First-principles data

Sr<sub>2</sub>BiNiO<sub>6</sub> in I4/m was studied in r2SCAN+U, where its magnetisation equals 0.090 T.
VP<sub>2</sub>H<sub>8</sub>Br<sub>6</sub> in I4/m was studied in r2SCAN+rVV10, where its magnetisation equals 0.039 T.
Within r2SCAN, FeCo2 in C2/m is found to have a magnetisation of 2.29 T and a spin polarisation at Fermi level of -61 %.
Within r2SCAN, Ce<sub>6</sub>S<sub>5</sub>Cl in C2/m is found to have a magnetisation of 0.095 T and a spin polarisation at Fermi level of 5 %.
Within r2SCAN, Ba<sub>3</sub>Pt<sub>2</sub>O<sub>7</sub> in Cc is found to have a magnetisation of 0.060 T and a spin polarisation at Fermi level of -99 %.
C<sub>4</sub>H<sub>4</sub>Mn<sub>3</sub>O<sub>10</sub>P<sub>2</sub> in P-1 was studied in r2SCAN+U+rVV10, where its magnetisation equals 0.24 T.
Within r2SCAN+U, NiAuF<sub>6</sub> in R-3 is found to have a magnetisation of 0.12 T.
Fe<sub>2</sub>MnGa in Immm was studied in r2SCAN, where its magnetisation equals 1.92 T and its spin polarisation at Fermi level equals -41 %.